| Compound | Symmetry | System | Method | r2SCAN+U mean phonon thermal conductivity κph from the Boltzmann transport equation for 50 nm grains at 300 K with the mass of one atomic species altered [W/m-K] |
|---|---|---|---|---|
| CaCu2O4 | No. 88 | temperature: 300, grain: 50, mass of: Ca, mass: 200.0 | Boltzmann equation in r2SCAN+U, with Ca's mass set to 200 | 4.01 |